formula, symmetry, case, theory, result
La2AsSe, P4/mmm, -, sX-LDA, density of states within about 0.2 eV of the Fermi level 0.312 states/eV per atom; mean Fermi velocity 8.160 10⁵ m/s
Ga4Sb3P, P-43m, -1.5% uniaxial strain along [111], AM05+SOC, density of states within about 0.2 eV of the Fermi level 0.031 states/eV per atom
ZrTaSn, P4/nmm, -, DFT-r2SCAN, "density of states within about 0.2 eV of the Fermi level 0.466 states/eV per atom; Drude plasma energy (mean over directions) 3.880 eV; Drude plasma energy (in the basal plane) 4.400 eV; Drude plasma energy (along c) 2.537 eV; resistivity times mean free path, ρλ (mean over directions) 18.39 10⁻¹⁶ Ω m²; resistivity times mean free path, ρλ (in the basal plane) 15.32 10⁻¹⁶ Ω m²"
ZrZnGa, C2/m, fixed ZrAuGa cell, DFT-r2SCAN, "density of states within about 0.2 eV of the Fermi level 0.338 states/eV per atom; Drude plasma energy (mean over directions) 3.341 eV; resistivity times mean free path, ρλ (mean over directions) 22.56 10⁻¹⁶ Ω m²"
HRhTe₂, Pmn2₁, -, DFT (LDA), density of states within about 0.2 eV of the Fermi level 0.302 states/eV per atom
V5Si, Cmmm, at 4.5 GPa, DFT-HSE06, density of states within about 0.2 eV of the Fermi level 0.498 states/eV per atom
NbTiSi, I4/mmm, on the lattice of HfTiSi, DFT (LDA), density of states within about 0.2 eV of the Fermi level 0.768 states/eV per atom
Ga₄AsBi₃, R3m, -, optPBE-vdW, density of states within about 0.2 eV of the Fermi level 0.134 states/eV per atom
MoCo₂B₂, I4/mmm, fixed NbCo₂B₂ cell, DFT-HSE06, density of states within about 0.2 eV of the Fermi level 0.406 states/eV per atom
MoCuNi₂, I4/mmm, fixed MoPtNi₂ cell, HISS, density of states within about 0.2 eV of the Fermi level 0.303 states/eV per atom; spin polarisation near the Fermi level 13.03 %; largest spin moment on one atom 0.542 μB
MgPd₂Ag, P4/mmm, -, DFT (LDA), density of states within about 0.2 eV of the Fermi level 0.220 states/eV per atom; mean Fermi velocity 8.480 10⁵ m/s
Hf₃GeC, Cmcm, -, DFT-HSE06, density of states within about 0.2 eV of the Fermi level 0.371 states/eV per atom